Computed values

Hf-site Al next to O-site F in polar orthorhombic hafnium(IV) oxide (Pca21, No. 29) (charge +1, spin 1/2, on the O site with 3 Hf at a mean 2.10 Å, about C1 symmetry, nucleus: Hf with 7 O at 2.01 to 2.55 Å, 2.55 Å from the atom with the most spin) was studied in r²SCAN on HSE06 geometries (remark: a lower, rearranged state exists; the electron may be partly the host's own; the isotropic part lacks core polarization), where its isotropic hyperfine coupling constant of ¹⁷⁷Hf equals -5.68 MHz and its ¹⁷⁷Hf anisotropic hyperfine parameter b (A∥ = a + 2b) equals 0.81 MHz.